First-principles data

Crystal	Space group	Method	Remark	Net magnetic moment [μB per atom]
Li2MgZnGa2	I41/amd	r2SCAN	-	0.0
tetragonal Hg3Li5	P4/mmm, No. 123	r2SCAN+rVV10	-	0.0
Cs2AgAuCl6	I4/mmm	HSE06	-	0.0
orthorhombic Cs2I3K7O3	Cmmm, No. 65	r2SCAN+rVV10	-	0.0
orthorhombic AgCl4I	Ibam, No. 72	r2SCAN+D4	-	0.0
rhombohedral CsNbS2	R3m, No. 160	r2SCAN	-	0.0
Rb2Ge2O3	R-3m	HSE06	-	0.0
orthorhombic MoO3	C222_1, No. 20	r2SCAN+D4	-	0.0
orthorhombic CoLi3N2	Immm, No. 71	r2SCAN	-	0.0
tetragonal Ag2Br4Pb	P4/mmm, No. 123	r2SCAN	-	0.0
LuSbTe	P4/nmm	r2SCAN	-	0.0
orthorhombic CdNaP	Pnma, No. 62	optB86b-vdW	-	0.0
monoclinic HfSSe2	P2_1/m, No. 11	HSE06+D3	-	0.0
tetragonal AsBe	I4_1/amd, No. 141	r2SCAN	-	0.0
monoclinic INZr	C2/c, No. 15	r2SCAN+D4	-	0.0
tetragonal B2CPrPt2	I4/mmm, No. 139	r2SCAN+rVV10	4f moments left out	0.0
orthorhombic CaHfO3	Pnma	r2SCAN	-	0.0
tetragonal BrCl4K	I4/mcm, No. 140	r2SCAN+rVV10	-	0.0
NaBi3O4Br2	Amm2	r2SCAN	-	0.0
brookite O2Ti	-	r2SCAN	-	0.0
trigonal Cl6GaIn	P312, No. 149	r2SCAN+rVV10	-	0.0
tetragonal Ba4Bi2O	I4mm, No. 107	HSE06	-	0.0
tetragonal Ga2Mg4NaTl	I4/mcm, No. 140	r2SCAN	-	0.0
cubic GeTe	Fm-3m	optB86b-vdW	-	0.0